DFT results

Calculations on Ti substituting for Y in YCo2Ga2 [Cmme] (1 in 6) with r2SCAN+SOC yield a DOS within ~0.4 eV of E_F of 0.673 states/eV per atom.